At the SevenNet-l3i5 (machine-learned potential) level, Fe₈NbHf₃ (#156) (+1.6% uniaxial strain along [0001], other dimensions held) shows an E(ε) − E(0) of 2.836 meV per atom and a uniaxial tensile stress (negative in compression) of 4.028 GPa.

At the GGA-PBE level, HfNbGe2O8 (P-4m2) (at 1.5 GPa) shows a cell length a of 3.481 Å, a c of 10.71 Å, a ρ_calc of 6.970 g/cm^3, a mean nearest-neighbour distance of 1.953 Å, a distance from hafnium to the closest atom in its first coordination shell of 1.994 Å and a d_max from Hf to its first coordination shell of 1.994 Å.

According to GGA-PBEsol, Sn₄Ni₃Co₃S₄ (#8) (-0.8% biaxial strain in the (001) plane) has a mean density of states in a window of roughly ±0.4 eV centred on E_F of 0.623 states/eV per atom, an E(ε) − E(0) of 1.105 meV per atom and an avg. in-plane stress (+ = tension) of -1.483 GPa.

At the GGA-PBEsol level, Sn3C2Ge (I-4m2) (+0.75% uniaxial strain along [110]) shows a cell volume per atom of 19.8 Å³/atom.